Calculations on CaGa in #62 with r2SCAN yield a unscreened plasma energy of free electrons of 2.82 eV, a least unscreened plasma energy over polarisations of 2.69 eV, a lowest plasmon of 11.97 eV, a plasmonic quality −ε1/ε2 at 633 nm of 0.28, a sunlight absorbed by an opaque piece of 46 % and a daylight through a 10 nm film of 37 %.

With r2SCAN, we obtain for LiTlS2 in I-42d a mean electron effective mass of 0.32 electron masses.

With r2SCAN, we obtain for YPdPt₂ in #123 a bulk modulus of 169 GPa.

With r²SCAN+rVV10, we obtain for Ca3AsBr3 in Pm-3m a bulk modulus of 40 GPa.